{"compound": "GdMg3N3", "space_group": "P63/mmc", "method": "r²SCAN", "volume [Å³/atom]": 13.4}
{"compound": "rhombohedral Ti3N", "space_group": "R-3c", "system": "H_i", "method": "r²SCAN", "binding energy of one added H atom [eV]": 0.75, "volume that one added H atom takes up [Å³]": 0.7, "change of the cell's net moment with one H atom added [μB]": 0.00}
{"compound": "monoclinic Sr10As2S7", "space_group": "P2_1/c", "method": "HSE", "computed band gap [eV]": 1.82}
{"compound": "rhombohedral Mg3Mo6As2Se6", "space_group": "R-3", "method": "r²SCAN", "volume [Å³/atom]": 20.2}
{"compound": "tetragonal ZrRh2SnSb2", "space_group": "P-4m2", "method": "r²SCAN+rVV10", "formation energy [eV/atom]": -0.73}
{"compound": "Sc2Rh3Ga9", "space_group": "C2/c", "method": "r²SCAN", "computed band gap [eV]": 0.00}
{"compound": "Zr2SbN2", "space_group": "P-3m1", "method": "GGA-PBEsol", "density [g/cm³]": 6.67, "energy above competing phases [meV/atom]": 178, "states at Fermi level [per eV per atom]": 0.32}
{"compound": "YCoGeO5", "space_group": "Pbam", "method": "r²SCAN", "shear modulus [GPa]": 101, "Young's modulus [GPa]": 260}
{"compound": "tetragonal NdPaO4", "space_group": "P4/mmm", "method": "r²SCAN", "density [g/cm³]": 8.91}
{"compound": "tetragonal Ru3Ga2Al2", "space_group": "I4/mmm", "method": "r²SCAN", "bulk modulus [GPa]": 200}
{"compound": "Sr8O7", "space_group": "P4/mmm", "method": "r²SCAN+rVV10", "surface energy of the lowest termination of the easiest face [J/m²]": 0.53}
{"compound": "orthorhombic Ag2CdSnTe2Se2", "space_group": "Fmm2", "method": "HSE", "computed band gap [eV]": 0.41}